Simulation summary

Ga2AlAs2Sb in I-4m2, (100) surface, 4.2 Å film by vdW-DF-cx (remark: doubtful: it includes the strain energy of another functional's geometry) => specific surface energy 0.6 J/m²
Fe in Fm-3m, cubic, (111) slab, 5.9 Å film by EAM (force field) => specific surface energy 1.2 J/m² [lab value: Fe (bcc, Im-3m): mean surface energy 2.1 J/m²]
hcp Hf in P63/mmc, (10-10) surface, 5.5 Å film by DFT-PBEsol => specific surface energy 2.1 J/m²
TaNbP2 in Imm2, orthorhombic, (100) slab, 9.9 Å film by DFT-r2SCAN => specific surface energy 2.9 J/m²
β-Si3N4 in P6_3/m, hexagonal, (0001) slab, 7.3 Å film by PET-OMat-S+D3(BJ) (machine-learned potential) => specific surface energy 3.1 J/m² [lab value: Si3N4 (phase not stated): mean surface energy 1.8 J/m² (clean powder surface)]
BeMgO2 in P3m1, trigonal, (11-20) slab, 7.6 Å film by DFT (LDA) (remark: doubtful: it includes the strain energy of another functional's geometry) => specific surface energy 0.8 J/m²
Si4C in R3m, rhombohedral, (11-20) slab, 5.2 Å film by DFT-PBEsol => specific surface energy 1.0 J/m²
Hf3Zr2TiN6 in C2/m, monoclinic, (100) slab, 9.5 Å film by MACE-MPA-0 (machine-learned potential) => specific surface energy 2.4 J/m²
WMoN in R3m, rhombohedral, (11-20) slab, 5.7 Å film by DFT-PBEsol => specific surface energy 3.0 J/m²
Pt2Al3 in P-3m1, trigonal, (10-10) slab, 10.9 Å film by MEAM (force field) => specific surface energy 1.5 J/m²
PdAu in R-3m, rhombohedral, (11-20) slab, 5.7 Å film by DFT-PBE => specific surface energy 1.3 J/m²
ZrTa2Si6 in C222, orthorhombic, (001) slab, 20.1 Å film by RPBE (remark: doubtful: it includes the strain energy of another functional's geometry) => specific surface energy 2.2 J/m²
Cu2Al3 in P-3m1, (10-11) surface, 8.8 Å film by DFT-r2SCAN (remark: doubtful: it includes the strain energy of another functional's geometry) => specific surface energy 1.2 J/m²
PtSn4 in Ccce, orthorhombic, (001) slab, 6.4 Å film by DFT-PBE (remark: doubtful: it includes the strain energy of another functional's geometry) => specific surface energy 0.7 J/m²
InAl2P2As in Imm2, orthorhombic, (100) slab, 6.0 Å film by PBE+D3(BJ) (remark: doubtful: it includes the strain energy of another functional's geometry) => specific surface energy 1.0 J/m²
tetragonal TlInSe2, (101) slab, 5.2 Å film by DFT-PBEsol => specific surface energy 0.2 J/m²
B4 MgSe, (11-20) slab, 8.4 Å film by PBE+D3(BJ) (remark: doubtful: it includes the strain energy of another functional's geometry) => specific surface energy 0.6 J/m²
Ta2NbRu3 in P4/mmm, (110) surface, 8.6 Å film by PET-OMat-S (machine-learned potential) => specific surface energy 2.2 J/m²
rock-salt MnO in Fm-3m, (001) surface, 8.7 Å film by vdW-DF-C09 (remark: not the ground state; doubtful: it includes the strain energy of another functional's geometry) => specific surface energy 1.0 J/m²
MgCdS2 in P3m1, (11-20) surface, 4.1 Å film by DFT (LDA) (remark: doubtful: it includes the strain energy of another functional's geometry) => specific surface energy 0.5 J/m²
Cd5STe4 in R3m, rhombohedral, (11-20) slab, 9.2 Å film by PET-MAD-S 1.6 (machine-learned potential) => specific surface energy 0.3 J/m²
Ti4CrFe2Ni in R3m, rhombohedral, (11-20) slab, 10.6 Å film by DFT-PBE (remark: doubtful) => specific surface energy 2.4 J/m²
alpha-As, (11-20) slab, 13.3 Å film by DFT-PBEsol (remark: doubtful: it includes the strain energy of another functional's geometry) => specific surface energy 0.8 J/m²
AlTaO4 in C2/m, monoclinic, (100) slab, 11.6 Å film by revTPSS (remark: doubtful: it includes the strain energy of another functional's geometry) => specific surface energy 1.5 J/m²